Simulation summary

formula, theory, remark, ΔE_rxn (electronic) [eV], "Gibbs reaction energy at 200 °C, all gases at 1 bar each [eV]", "Gibbs reaction energy at 300 °C, all gases at 1 bar each [eV]", "Gibbs reaction energy at 400 °C, all gases at 1 bar each [eV]"
reaction Mo(N(CH3)2)4(g) + 4 H2O2(g) → Mo(s) + 8 CO(g) + 16 H2(g) + 2 N2(g), r²SCAN+rVV10//rev-vdW-DF2, "this method missed its lab check, putting depositions too far uphill", 3.78, -13.18, -15.94, -18.73